Computed values

At the r2SCAN+D4+SOC level, neutral antisite Au on the Ag sublattice in Ba8AuAg3 [R-3m] (24-atom simulation cell, with respect to the elemental phases) (remark: doubtful: it includes the strain energy of another functional's geometry) shows a formation enthalpy of -1.29 eV.

At the LDA level, TaMn2Ge [P4/mmm] shows a mean density of states in a window of roughly ±0.4 eV centred on EF of 0.917 states/eV per atom and a largest atomic spin magnetic moment of 0.461 μB.

According to r2SCAN+D3(BJ), LiNbO2(11-20) [R3m] (film thickness 8.7 Å) has a CBM depth below vacuum of 2.67 eV.

At the r2SCAN+SOC level, ScZrIrAg(1 1 0) [F-43m] (film thickness 9.3 Å) shows a work function Φ of 3.88 eV.